Simulation summary

Formula  Symmetry  Case  Functional  Remark  Formation energy above that of the most favorable P site, at the Rh-rich extreme where the formation energy of a native defect falls to zero [eV]  Formation energy above that of the most favorable P site, at the Si-rich extreme where the formation energy of a native defect falls to zero [eV]  Formation energy relative to the most stable P site, at the midpoint of the chemical potential range [eV]
rhodium monosilicide  Pnma, #62  one extra P atom, having taken the site of one Si, which it pushed off  RPBE  not checked against measurements; a lower pair with a displaced host atom isn't counted; may not be converged with the cell's size; may depend on the cell's size; probably only metastable against splitting into two defects  4.38  1.54  2.96